DFT results

When Nb on Zr's site next to Sc on Zr's site in monoclinic ZrO2 in P21/c (charge +1, spin 1/2, about C1 symmetry, nucleus: Zr with 7 O at 2.04 to 2.27 Å, 2.18 Å from the atom with the most spin) is calculated with r2SCAN on HSE06 geometries (remark: a lower, rearranged state exists; the sign means little, as η is near 1), the CQ(⁹¹Zr) is 10.2 MHz.
We ran r2SCAN on HSE06 geometries on the Ti–Mg complex (Ti_Hf–Mg_Hf) in ordered Hf0.5Zr0.5O2 in No. 7 (polar orthorhombic phase, Hf and Zr in alternate (001) planes, charge -1, spin 1/2, about C1 symmetry, nucleus: Zr with 7 O at 2.03 to 2.29 Å, 2.29 Å from the atom with the most spin) (remark: this charge is never the stable one) and found that its CQ(⁹¹Zr) is -40.6 MHz and its ∫(ρ↑ − ρ↓) dV over the atom's Voronoi cell is -0.011 electrons.